According to ωB97M-V//r2SCAN+rVV10, SiH2I2 adsorbed on a full inhibitor layer of (dimethylamino)trimethylsilane (bound by SiMe3(NMe2) + H* → SiC3H9* + C2H7N; 2.8 per nm²) on amorphous SiO$_{2}$ surface bearing 4.1 OH groups per nm² (1.45 nm² cell) (remark: not checked against measurements; one patch of a glass that a learned potential made; the slab has a lower form) has a molecular adsorption energy (negative if bound) of -0.50 eV.